Computed values

When La incorporated on the Al sublattice paired with Ca incorporated on the Al sublattice (La_Al–Ca_Al) in α-aluminum(III) oxide (space group R-3c) is calculated with PBE0 (remark: the host may rearrange around Ca_Al–La_Al(+1)), the charge-state transition level (+2/+1) referenced to the VBM is 0.77 eV and the charge-state transition level (+1/0) referenced to the VBM is 1.10 eV.

When a (001)-oriented surface of NaCuF3 (sodium trifluorocuprate) (space group P21/c) (outermost layer Na, subsurface F) is calculated with r²SCAN, the direction-averaged surface stress (tensile positive) is 0.0 N/m.

We ran r2SCAN+rVV10 with HSE06 band edges on an As-site vacancy (V_As) in orpiment (arsenious sulfide) (4e site at (0.38, 0.18, 0.01), most favorable growth conditions for the defect) and found that its defect formation enthalpy with the Fermi energy at midgap is 1.09 eV.

When the (20-1) surface of Fe3(PO4)2·8H2O (space group C2/m) (ending in 2 H over 2 O, 2 H, 2 O and P) is calculated with r2SCAN+U+rVV10, the calculated band gap at the surface is 3.13 eV.